Calculated properties

Compound  Space group  Theory  Basal-plane ρλ [10⁻¹⁶ Ω m²]  ρ_0 × λ (∥ c) [10⁻¹⁶ Ω m²]
W2Cu  P-3m1  r2SCAN  11.74  7.150
Sc2CuAl intermetallic  P4/mmm  r2SCAN  13.80  12.65